HISS run on β-silicon carbide, Mn-on-Si substitution, μ_tot(q = 0) = 3 μB, μ_tot(q = -1) = 4 μB finished: mass-weighted atomic displacement between the relaxed 0 and -1 charge states = 0.95 amu^½ Å, maximum atomic displacement between charge states 0 and -1 = 0.08 Å
HSE run on c-silicon, F at an interstitial site neighboring substitutional Zn, μ_tot(q = 0) = 1 μB, μ_tot(q = -1) = 0 μB finished: mass-weighted atomic displacement between the relaxed 0 and -1 charge states = 1.73 amu^½ Å, maximum atomic displacement between charge states 0 and -1 = 0.18 Å